Calculated properties

When gaseous BMe2(NH3)⁻ (singlet, in loosely held pieces, anion of: amminedimethylboron) is calculated with ωB97X-D3(BJ) (remark: the ion is at best metastable), the net atomic charge of boron in the Hirshfeld scheme is -0.24 e.
We ran PBE0-D3(BJ)//ωB97X-D3(BJ) on the gas-phase dissociative electron attachment e⁻ + Zr(allyl)Cl3 → Zr(allyl)Cl2⁻ + Cl (remark: not checked against measurements) and found that its 0 K thermochemical threshold energy is 3.07 eV.
We ran r2SCAN on a pair of B20-CoSi(001) leads joined through 7.8 × 10¹⁴ atoms cm⁻² of nitrogen (listed from the bottom up, close-packed rows parallel) (remark: this method missed its lab check; an idealized interface; the parted faces rebuild; a lower structure may exist) and found that its separation energy per unit area at the weakest plane is 2.35 J m⁻².
When the band of the scissor of AsH2 bonded to Ge (one mode per cell) at the reacting site after the step AsH3(g) + H* → AsH2* + H2(g) (at a surface Ge atom) on H-covered Ge(111) (1.2 nm² cell) is calculated with rev-vdW-DF2 (remark: not checked against measurements; the product may have lower forms), the integrated IR absorption intensity per cell, polarised along the surface normal is 0.4 km/mol.
We ran HISS on O vacancy decorated with 2 F atoms near the amorphous Al$_{2}$O$_{3}$/amorphous InGaZn$_{4}$O$_{7}$ interface (0.7 Å into the amorphous Al2O3 from interface 1) (remark: one site in one model; includes a wider rearrangement of the stack; a lower structure may be missing; not checked against measurements) and found that its DFT reaction energy of passivation against F$_{2}$ molecules, E$_{F}$ at mid-gap in amorphous InGaZn$_{4}$O$_{7}$ (negative values exothermic) is -5.22 eV and its reaction energy of defect + 2 HF → passivated defect + H$_{2}$ (negative if exothermic), Fermi level at mid-gap of amorphous InGaZn$_{4}$O$_{7}$ is 0.87 eV.
When gaseous C2H3F (name: fluoroethylene) is calculated with r²SCAN-D4//ωB97X-D3(BJ), the adiabatic ionization energy (AIE) is 9.99 eV.
When a shorted capacitor of wurtzite Al0.75Y0.25N (0001) between Ta-ended TaN(111) electrodes (8 cation planes thick, ordered alloy with zigzag chains of the rarer cation, rock-salt TaN strained to fit the film, abrupt single-domain model, at the interface that the polarization points away from) is calculated with r²SCAN+rVV10 (remark: not checked against measurements; the electrode is strained by up to 7.8%; an electrode reconstructed), the height of the first electrode layer above the film's outermost cations is 2.63 Å, the rumpling of the electrode's first atomic plane is 0.05 Å, the total Bader charge in the interface-side half of the electrode slab is 3.49 e/nm², the average Bader charge of the film's outermost N atoms is -2.11 e and the maximum vertical offset Δz of the film's N from its outermost cations (positive toward the electrode) is 0.69 Å.
We ran ωB97X-D3(BJ) on gaseous Si2Me6⁺ (doublet, cation of: hexamethyldisilane) and found that its Hirshfeld charge of the central Si atom is 0.43 e, its Hirshfeld charge on each CH3 ligand is 0.02 e, its Hirshfeld charge on the trimethylsilyl ligand is 0.50 e, its Hirshfeld spin population on the central Si atom is 0.33, its Hirshfeld spin population on each methyl ligand is 0.06 and its Hirshfeld spin population on the trimethylsilyl ligand is 0.50.
When an ordered monolayer of the carboxylic acid C13H26O2 (R-COOH → RCOO* + ½ H2, R = dodecyl) on clean Ru(0001) (3.97 molecules per nm², 1 per cell) is calculated with optB88-vdW on rev-vdW-DF2 geometries (remark: not checked against measurements; noisy by about 0.05 eV), the φ (uncoated substrate) is 5.32 eV.
When W on Ti's site in TiB2 in P6/mmm is calculated with r2SCAN, the net Bader charge of tungsten is 1.12 e, the W site moment, m(W) is 0.0 μ_B, the defect relaxation volume is -0.2 Å³, the minimum W-B distance is 2.39 Å and the minimum W-Ti distance is 3.02 Å.
We ran r²SCAN+rVV10//rev-vdW-DF2 on CH3CH2CH adsorbed on Si/Ti-terminated C54-TiSi2(131) (axes a < b < c) (remark: the same calculation in rev-vdW-DF2 missed its lab check) and found that its formation energy ΔE$_{f}$ with respect to gaseous CH$_{4}$ and H$_{2}$ is 1.46 eV.
We ran r²SCAN+rVV10 on the reaction Si2H5* + H* → SiH2* + SiH4(g) (elimination from an adsorbed fragment; the group's SiH3 leaves with the other site's H) at two neighbouring rebonded atoms at a step's foot (Si-Si2H5 and Si-H) on stepped silicon (001)-(2×1) surface, rebonded SB edge structure, all other surface sites capped by H (4.73 nm² cell) (remark: not checked against measurements) and found that its energy of reaction to the separated products is 1.28 eV, its energy of reaction to the adsorbed products (desorption not included) is 1.05 eV and its energy required to desorb the gaseous product is 0.23 eV.
When the reaction In(CH3)3(g) → In(CH3)2* + CH3* (dissociative adsorption) at two atoms of one trimer (bare As and bare As) on bare GaAs(111)B surface in its (2×2) phase (1.66 nm² cell) is calculated with RPBE//r²SCAN+rVV10 (remark: not checked against measurements; other bonds change too), the energy of the product relative to the separated reactants is 1.11 eV.
We ran PBEsol on HSE06 geometries on N$_{\mathrm{i}}$ in beta-gallium(III) oxide (charge +2, spin 1/2, about C1 symmetry, nucleus: O with 1 N at 1.30 Å and 2 Ga at 1.99 to 2.17 Å, 1.3 Å from the atom with the most spin) and found that its ¹⁷O A$_{iso}$ is -5.97 MHz, its ¹⁷O axial hyperfine parameter b with A∥ = a + 2b is -26.5 MHz, its e²qQ/h for ¹⁷O is -11.1 MHz and its Voronoi atomic spin population ρ is 0.149 electrons.
When the reaction MoOF4 → MoOF3* + F* on clean Mo(110) (1.12 nm² cell, gas at 10 Pa) is calculated with transition-state theory on optB88-vdW//r²SCAN+rVV10 (remark: r2SCAN+rVV10 missed its lab check on sticking probabilities; an upper limit; no saddle was found), the log₁₀ of the net reaction rate per surface site (s⁻¹) at 150 °C, side reactions ignored is 4.3, the log₁₀ of the net reaction rate per surface site (s⁻¹) at 250 °C, side reactions ignored is 4.2, the log₁₀ of the net reaction rate per surface site (s⁻¹) at 350 °C, side reactions ignored is 4.2 and the log₁₀ of the net reaction rate per surface site (s⁻¹) at 450 °C, side reactions ignored is 4.2.
When rock-salt lutetium monosulfide in Fm$\bar{3}$m is calculated with RPBE + Boltzmann transport with electron-phonon scattering (remark: the same calculation in r2SCAN missed its lab check on Hall coefficients for a constant mean free path; the phonons aren't converged), the 295 K ordinary Hall coeff. (low field, − for electrons, + for holes) is -2.06 ×10⁻¹⁰ m³/C and the phonon-limited Hall mobility μ$_{H}$ at 295 K is 5.9 cm²/Vs.
When F on O's site in amorphous In-Ga-Zn oxide (In:Ga:Zn = 1:3:2) (at an O site originally bonded to Ga at 1.84 Å, Zn at 1.89 Å, In at 2.16 Å, Fermi level at the conduction band minimum, against ½F2 and ½O2) is calculated with HISS (remark: a learned potential made the glass; not checked against measurements; one site in one model; may include the glass's own relaxation), the E$_{f}$ (q = +1) is -0.15 eV.
When Pd_6 cluster on the bare (0001) surface of θ-TaN with Ta as the outermost layer (lowest form found, unreacted with the surface) is calculated with r²SCAN+rVV10 (remark: this method missed its lab check; a larger cell may hold a lower, longer shape; the program warned about an electronic state; the slab's magnetism may be an artefact; this method wrongly makes the bulk metal magnetic), the ΔE per atom relative to bulk metal is -1.01 eV.
When diffusion of the Al vacancy along the coincidence interface of RhAl(110) with O-terminated α-quartz SiO2(0001) (matched at 10:6 surface cells, rotated by 0°, SiO2 strained by 0.9% and -1.1%) is calculated with RPBE (remark: the same calculation in r2SCAN missed its lab check; an idealized interface; metastable, as the host can rebuild around the defect), the energy change on moving the defect from bulk RhAl to the boundary (negative if energetically favourable) is 1.07 eV.
We ran r²SCAN with spin–orbit coupling on LaCo2B2 in I4/mmm (r2SCAN structure) and found that its ρλ along the a axis at constant λ is 16.5 ×10⁻¹⁶ Ω m², its ρ₀λ product along c (constant mean free path approximation) is 12.3 ×10⁻¹⁶ Ω m² and its ρ$_{0λ}$ from the directionally averaged conductivity in the constant-mean-free-path approximation is 14.8 ×10⁻¹⁶ Ω m².
When a Si dangling bond (backed by three Si, a centre of the Pb family) with added S near the interface of Si$_{4}$O$_{5}$N$_{2}$/Si(001) (0.9 Å into the Si from interface 1) is calculated with HSE06 (remark: one site in one model; the site was built around H, so may be tight; a lower structure may be missing; a nearby site is lower; a lower state of another sort isn't counted; not checked against measurements), the binding energy with respect to atomic S (positive = exothermic binding), q = -1 → -1 is 3.21 eV and the binding energy E$_{b}$ with respect to a free S atom (E$_{F}$ at the Si CBM, E$_{b}$ > 0 if bound) is 3.21 eV.
When an O atom (bonded to 2 Ga and 1 Zn; 2.73 Å from the defect) at interstitial H (charge -1; as H on metal; nearest metals Zn at 1.7 Å, Zn at 1.8 Å, Ga at 2.5 Å, Zn at 3.1 Å and Ga at 3.3 Å) in amorphous Ga-Zn oxide (Ga:Zn = 1:1) is calculated with r2SCAN (remark: not checked against measurements; a learned potential made the glass; usually not the lowest form at this charge; without the cell's charged background, about 0.2 eV higher per unit of positive charge; with the core hole its sign may differ), the O 1s binding energy shift without final-state effects, relative to the O average in the defect-free film is -0.02 eV and the O 1s binding energy shift in the initial-state approximation, relative to the same atom without the defect is -0.11 eV.
We ran rev-vdW-DF2 on the reaction AlCpI2* → AlCpI* + I* on Al-terminated Al3Ta(110) and found that its breaking Al-I bond distance at the TS is 5.23 Å, its rigid-slab imaginary frequency at the first-order saddle point, given as a positive number is 18 cm⁻¹, its net adsorbate charge at the transition state from Bader analysis is -1.12 e and its ΔZPE‡ (forward) is -0.01 eV.
When the reaction 1/2 [RuF5]2(g) + 3/4 Si3H8(g) → RuSi(s) + 5/4 SiF4(g) + 3 H2(g) is calculated with RPBE//rev-vdW-DF2 (remark: this method missed its lab check, putting depositions too far uphill), the reaction energy (electronic) is -10.69 eV, the reaction Gibbs energy at 200 °C with all gaseous species at partial pressures of 1 bar is -12.25 eV, the reaction Gibbs energy at 300 °C with all gaseous species at partial pressures of 1 bar is -12.55 eV and the reaction Gibbs energy at 400 °C with all gaseous species at partial pressures of 1 bar is -12.85 eV.